With SCAN+rVV10, we obtain for tetragonal IrSc2Mg (space group P4/mmm, No. 123) a volume of 20.0 Å³ per atom.

With r2SCAN meta-GGA, we obtain for triclinic Zr3Se3S2Te (space group P1, No. 1) a calculated smallest direct gap of 1.152 eV.

Calculations on monoclinic Au10WMo (space group C2/m, No. 12) with PBEsol+SOC (remark: doubtful: it includes the strain energy of another functional's geometry) yield an energy of mixing from WAu5 and MoAu5 in the Cmmm structure of 2.419 meV/atom.

Calculations on triclinic Cr2MnSe4 (space group P-1, No. 2) ((001)-plane biaxial strain: -2%) with SCAN+rVV10 yield a net moment of 0.00 μB per atom.

With DSH, we obtain for chalcopyrite BeSiN2 a calculated smallest direct gap of 5.705 eV.

With PBEsol+D3(BJ), we obtain for monoclinic MgSr5Se6 (space group C2/m, No. 12) (remark: doubtful: it includes the strain energy of another functional's geometry) an energy of formation of -1.92 eV per atom.

With DFT (PBEsol), we obtain for orthorhombic Mo6B3C (space group Amm2, No. 38) ((001)-plane biaxial strain: -0.5%) a volume of 11.0 Å³ per atom.

With DFT (PBEsol), we obtain for CsRb2As (space group Fm-3m) (remark: doubtful) a static permittivity of 24.7.